At the SevenNet-0 (machine-learned potential) level, Cu<sub>2</sub>InAlO<sub>4</sub> [P2/m, monoclinic] shows a volume of 12 Å³ per atom.